First-principles data

rev-vdW-DF2 predicts that the CCCHCO adsorbate on Cu(111) has a closest C(ads)–Cu(surf) contact of 1.93 Å, a closest O(ads)–Cu(surf) contact of 2.09 Å, a largest C-C bond length inside the adsorbate of 1.41 Å, an adsorbate C–H bond length of 1.10 Å and an adsorbate C–O bond length of 1.27 Å.